First-principles data

Task: estimate the r2SCAN result for Ga4Rh3Co (P4/mmm).
Answer: cobalt site moment 1.10 Bohr magnetons

Task: estimate the r2SCAN result for Ga2Zn2Ca2Sr (R-3m).
Answer: free-carrier plasma frequency 2.92 eV, rms band velocity at the Fermi level 4.69 ×10⁵ m/s, ρλ 29.3 ×10⁻¹⁶ Ω m², lowest plasma frequency ωp 2.34 eV, maximum plasma energy ħω_p 3.17 eV and resistivity–mean free path product along the best axis 24.8 ×10⁻¹⁶ Ω m²

Task: estimate the r2SCAN+rVV10 result for C10H18N2O5 (P2_1).
Answer: average volume of carbon atoms by Bader partitioning 7.2 Å3, average volume of hydrogen atoms by Bader partitioning 5.4 Å3, average volume of oxygen atoms by Bader partitioning 16.5 Å3 and average volume of nitrogen atoms by Bader partitioning 12.7 Å3

Q: What does r2SCAN give for PuRb2O5 (P4/mmm)?
A: The free-carrier plasma frequency is 1.06 eV, the rms band velocity at the Fermi level is 1.46 ×10⁵ m/s, the ρλ is 67.2 ×10⁻¹⁶ Ω m², the lowest plasma frequency ωp is 0.53 eV, the maximum plasma energy ħω_p is 1.67 eV and the resistivity–mean free path product along the best axis is 28.7 ×10⁻¹⁶ Ω m².

Task: estimate the r2SCAN+rVV10 shifted to the HSE06 gap result for SnMgCaAs2 (Cmc2_1).
Answer: refractive index na at 589 nm 4.17, refractive index n along [010] at λ = 589 nm 4.01 and c-axis refractive index at 589 nm 3.85

Task: estimate the r2SCAN result for PuCaNa2O4 (P2/m).
Answer: CBM effective mass 5.90 m_e

Task: estimate the r2SCAN+U result for MgZn2Ti3O8 (C2/m).
Answer: elastic stiffness C11 252 GPa, elastic stiffness C12 112 GPa, elastic stiffness C13 120 GPa, elastic stiffness C22 322 GPa, elastic stiffness C23 113 GPa and elastic stiffness C33 296 GPa

Task: estimate the r2SCAN result for NbCrB (Pnma).
Answer: NN Cr–B separation 2.20 Å and NN Nb–B separation 2.40 Å